With r2SCAN, we obtain for Ag5In2Sn2 (space group P-1) a silver 4d occupation number per atom of 9.8, an occupied Ag 4d band centre relative to EF of -5.11 eV, an indium 5s occupation number per atom of 1.4, an occupied In 5s band centre relative to EF of -5.32 eV, an indium 5p occupation number per atom of 2.2 and an occupied In 5p band centre relative to EF of -3.68 eV.
With r2SCAN, we obtain for Zr2Cr4Si5 (space group Ibam, orthorhombic) a zirconium 4d occupation number per atom of 3.3, an occupied Zr 4d band centre relative to EF of -2.86 eV, a chromium 3d occupation number per atom of 5.3, an occupied Cr 3d band centre relative to EF of -2.24 eV, a silicon 3p occupation number per atom of 2.9 and an occupied Si 3p band centre relative to EF of -4.00 eV.